| Compound | Space group | Case | Method | Remark | Result |
|---|---|---|---|---|---|
| InS3Sb | Pmn2_1 | - | PET-OMAD-S+D3(BJ) (machine-learned potential) | without LO-TO splitting | highest optical phonon frequency at Γ 326 1/cm |
| I3K2Rb | P-3m1 | - | vdW-DF2 | - | incompressibility 12 GPa |
| W4Ag | I4/m | - | EAM (force field) | without LO-TO splitting | highest optical phonon frequency at Γ 214 1/cm |
| CaPd2Sn | C2/m | - | hybrid DFT (HSE06) | - | cell volume per atom 21 A^3/atom |
| AlRuTa | Cmcm | - | MACE-MPA-0 (machine-learned potential) | - | enthalpy of formation -0.4 eV/atom |
| CsKSe | F-43m | - | r2SCANh | - | calculated min. direct gap 3.117 eV |
| Cl2HgO2Sr2 | C2/m | biaxial ε_∥ = -1%, (001) plane | HSE06+BSE | - | binding energy E_bind of the lowest momentum-direct exciton 1.439 eV; energy of the first bright exciton 4.653 eV; n(589 nm) with excitonic effects 1.980 |
| CGe2Mg3N6 | C2/m | - | DFT (r2SCAN) | - | m_e* 0.48 m_e |
| GeSi7Ta2W2 | I4mm | - | MS-PBEl | - | cell volume per atom 14 A^3/atom |
| N2TiVW2 | Imm2 | - | hybrid DFT (HSE06) | - | cell volume per atom 11 A^3/atom |
| B2BaCo2 | I4/mmm | - | MACE-MPA-0 (machine-learned potential) | - | elastic modulus C44 30.26 GPa; ν (Hill average) 0.243; longitudinal acoustic velocity (polycrystalline average) 4.878 km/s; polycrystalline shear wave velocity 2.841 km/s; Debye temperature Θ_D from the average sound velocity 375.8 K |
| AgSr2 | Pnnm | at p = 4 GPa | hybrid DFT (HSE06) | - | calculated E_g 0.0 eV |
| MnCdSe2 | R-3m | on the lattice of MnHgSe2 | DFT (PBEsol) | - | density of states within about 0.2 eV of the Fermi energy 0.501 states/eV per atom; ⟨v_F⟩ 3.871 10⁵ m/s; spin polarization near E_F -29.57 %; largest local magnetic moment (spin contribution) 2.654 Bohr magnetons |
| FeV2 | Fddd | - | TM | doubtful: it includes the strain energy of another functional's geometry | enthalpy of formation 0.0 eV/atom |
| Ag2GeSe2Te2Zn | C2 | - | evGW0@r2SCAN | - | calculated min. direct gap 0.332 eV |
| InVO4 (indium orthovanadate) | I4_1/a | constrained to the ScVO4 lattice | DFT (LDA) | - | calculated min. direct gap 1.695 eV |
| O8Si3Ti | Pmmm | - | rev-vdW-DF2 | doubtful: it includes the strain energy of another functional's geometry | enthalpy of formation -2.9 eV/atom |
| Au2KSbSe4 | I-42m | - | DFT (PBEsol) | - | cell volume per atom 26 A^3/atom |
| CuAg3Si2Se6 | P1 | at 0.5 GPa | DFT (r2SCAN) | - | cell volume per atom 23 A^3/atom |
| AuNi7 | Fm-3m | - | MACE-MPA-0 (machine-learned potential) | - | longitudinal acoustic velocity (polycrystalline average) 5.335 km/s; polycrystalline shear wave velocity 2.812 km/s; Debye temperature Θ_D from the average sound velocity 410.9 K |
| Ru2Si3 (diruthenium trisilicide) | P-3m1 | - | DFT (r2SCAN) | - | enthalpy of formation -0.4 eV/atom |
| C4V3Zr | Pmm2 | - | DFT (r2SCAN) | - | cell volume per atom 12 A^3/atom |
| SSe2TeZn4 | I-42m | - | BEEF-vdW | - | incompressibility 53 GPa |
| B19 MoRh | - | - | OFR2 | - | cell volume per atom 14 A^3/atom |
| CaF6Rb2Zn | Fm-3m | - | DFT (PBEsol) | doubtful | harmonic mean of the directional hole effective masses 1.959 m_e |
| Al6Ti2Y | P6/mmm | - | DFT (r2SCAN) | - | cell volume per atom 18 A^3/atom |
| Ga2Al2PAs3 | Fmm2 | - | MS2 | - | enthalpy of formation -0.5 eV/atom |
| InGaS2 | I4/mcm | - | DFT (r2SCAN) | - | crystallographic density D_x 4.397 g cm⁻³; average nearest-neighbor distance ⟨d_NN⟩ 2.487 angstrom; cell length a 7.853 angstrom; unit cell dimension c 6.091 angstrom; average nearest-neighbor distance at the 2-coordinate S site 2.301 angstrom |
| LaMg4Sr | F-43m | - | DFT (r2SCAN) | - | enthalpy of formation -0.1 eV/atom |
| AlSiTe | R-3m | - | r2SCAN+rVV10 | - | cell volume per atom 27 A^3/atom |
| GaSiZr4 | I422 | - | hybrid DFT (HSE06) | - | enthalpy of formation -0.7 eV/atom |
| RuP4 (ruthenium tetraphosphide) | C222_1 | - | DFT (PBEsol) | - | polycrystalline shear wave velocity 4.758 km/s; Debye temperature Θ_D from the average sound velocity 632.4 K |